{"compound": "VCoSiGe", "space_group": "P2₁/m", "system": "2 + 2 superlattice", "method": "r2SCAN", "density [g/cm³]": 6.831, "mean distance to the nearest neighbour [Å]": 2.391, "lattice constant a [Å]": 7.154, "lattice constant b [Å]": 3.565, "lattice constant c [Å]": 8.029, "β of the conventional cell [°]": 90.05}
{"compound": "InAu₂Bi", "space_group": "Amm2", "method": "r2SCAN", "density [g/cm³]": 12.95, "mean distance to the nearest neighbour [Å]": 2.877, "lattice constant a [Å]": 4.175, "lattice constant b [Å]": 4.043, "lattice constant c [Å]": 10.90, "mean distance from Bi to its 5 nearest neighbours [Å]": 2.940}
{"compound": "ZnGa₂Se₂S₂", "space_group": "P4̄2m", "system": "2 + 2 superlattice", "method": "HSE06", "density [g/cm³]": 4.495, "mean distance to the nearest neighbour [Å]": 2.362, "lattice constant a [Å]": 5.337, "lattice constant c [Å]": 11.07, "mean distance from Se to its 3 nearest neighbours [Å]": 2.426, "mean distance from S to its 3 nearest neighbours [Å]": 2.329}
{"compound": "U2CuNiP4", "space_group": "P21/m", "system": "2 + 2 superlattice", "method": "PBEsol", "density [g/cm³]": 9.623, "mean distance to the nearest neighbour [Å]": 2.512, "lattice constant a [Å]": 7.397, "lattice constant b [Å]": 3.699, "lattice constant c [Å]": 9.110, "β of the conventional cell [°]": 90.04}